Calculated properties

Calculations on the point defect B_Te in alpha-GeTe [#160] with r2SCAN+rVV10 yield a shortest B–Ge bond length, q = -3 of 2.24 Å and a distance of the B atom from the lattice site, charge -3 of 0.18 Å.